First-principles data

Rb3SeF7 [P4/mbm] by r2SCAN => elastic constant (C11) 32.8 GPa, elastic constant (C12) 25.7 GPa, elastic constant (C13) 21.6 GPa, elastic constant (C33) 51.2 GPa, elastic constant (C44) 20.4 GPa, elastic constant (C66) 16.5 GPa
MnTiF6·6H2O [R-3, #148] by r2SCAN+U+rVV10 => elastic constant (C11) 18.6 GPa, elastic constant (C12) 7.6 GPa, elastic constant (C13) -3.5 GPa, elastic constant (C33) 31.0 GPa, elastic constant (C44) 7.8 GPa, elastic constant (C14) -2.5 GPa
Y2MgZn4 [C2/m] by r2SCAN => elastic constant (C44) 47.1 GPa, elastic constant (C55) 33.5 GPa, elastic constant (C66) 46.4 GPa, elastic constant (C15) 12.6 GPa, elastic constant (C25) -14.5 GPa, elastic constant (C35) 5.8 GPa
Ba3Cr2ZrO9 [C2, #5] by r2SCAN+U => elastic constant (C11) 312 GPa, elastic constant (C12) 81.5 GPa, elastic constant (C13) 80.8 GPa, elastic constant (C22) 278 GPa, elastic constant (C23) 72.0 GPa, elastic constant (C33) 308 GPa